Calculated properties

With harmonic transition-state theory on optB88-vdW//rev-vdW-DF2, we obtain for the reaction CH2CCH* → CH2CC* + H* on Mo(111) (remark: the same calculation in rev-vdW-DF2 missed its lab check on barriers) a log10(k_f/s⁻¹) at 200 °C of 8.4, a log10(k_f/s⁻¹) at 300 °C of 9.3, a log10(k_f/s⁻¹) at 400 °C of 9.9 and a log₁₀(k_−1/s⁻¹), reverse step, per site with θ = 1 for each reacting adsorbate, T = 300 °C of 5.1. With harmonic transition-state theory on optB88-vdW//rev-vdW-DF2, we obtain for the conversion of adsorbed NH₃ and adsorbed oxygen into adsorbed NH₂ and adsorbed OH on Ru(101̄5) (remark: the same calculation in rev-vdW-DF2 missed its lab check on barriers) a log10 k_fwd (s⁻¹ per site, unit coverages) at 200 °C of 3.2, a log10 k_fwd (s⁻¹ per site, unit coverages) at 300 °C of 4.8, a log10 k_fwd (s⁻¹ per site, unit coverages) at 400 °C of 5.9 and a log₁₀(k_−1/s⁻¹), reverse step, per site with θ = 1 for each reacting adsorbate, T = 300 °C of 3.4. Calculations on the reaction CC(O)O* → CO2* + C* on Rh(211) with harmonic transition-state theory on optB88-vdW//rev-vdW-DF2 (remark: the same calculation in rev-vdW-DF2 missed its lab check on barriers) yield a log10(k_f/s⁻¹) at 200 °C of 4.9, a log10(k_f/s⁻¹) at 300 °C of 6.5, a log10(k_f/s⁻¹) at 400 °C of 7.7 and a log₁₀(k_−1/s⁻¹), reverse step, per site with θ = 1 for each reacting adsorbate, T = 300 °C of 4.3. Calculations on SiHI₂_ads → SiI₂_ads + H_ads on silicon-terminated CoSi₂(111) with harmonic transition-state theory on RPBE//rev-vdW-DF2 yield a log10(k_f/s⁻¹) at 200 °C of 10.1, a log10(k_f/s⁻¹) at 300 °C of 10.6, a log10(k_f/s⁻¹) at 400 °C of 10.9 and a log₁₀(k_−1/s⁻¹), reverse step, per site with θ = 1 for each reacting adsorbate, T = 300 °C of 8.1. Calculations on decomposition of surface-bound Ir(cyclo-CCHCHCHCH)(CO)₂ to adsorbed Ir(CO)₂ and adsorbed cyclo-CCHCHCHCH on iridium (211) with harmonic transition-state theory on rev-vdW-DF2 (remark: this method missed its lab check on barriers; no saddle, and the path may rise further) yield a log10(k_f/s⁻¹) at 200 °C of 7.4, a log10(k_f/s⁻¹) at 300 °C of 8.3, a log10(k_f/s⁻¹) at 400 °C of 8.9 and a log₁₀(k_−1/s⁻¹), reverse step, per site with θ = 1 for each reacting adsorbate, T = 300 °C of 8.4.